First-principles data

CsCl3 in R-3m, no. 166
functional: r2SCAN+rVV10
V/N: 31 Å³/atom

Au5Hg in C2/m, no. 12
functional: r2SCAN
V/N: 18 Å³/atom